First-principles data

Calculations on Sr4PbS5 (strontium lead sulfide) (I4/m) with MACE-MPA-0 (machine-learned potential) yield an elastic constant C44 of 23.32 GPa, a Poisson's ratio (Hill average) of 0.244, a longitudinal speed of sound in a polycrystal of 4.549 km/s, a transverse speed of sound in a polycrystal of 2.647 km/s and an elastic Debye temperature of 289.1 K.